{"compound": "In vacancy in the interfacial region between Al2O3 and the As-terminated In0.5Ga0.5As(001) substrate", "system": "In0.5Ga0.5As side of interface 2, 5.4 Å in, lower (001) face of In0.5Ga0.5As with As termination against Al2O3, 4 As first neighbours", "method": "TASK", "remark": "one site in one model; the defect moves or rebonds away from this site; the same calculation in HSE06 missed its lab check", "transition level above valence band of In0.5Ga0.5As (+1/-1) [eV]": 0.11}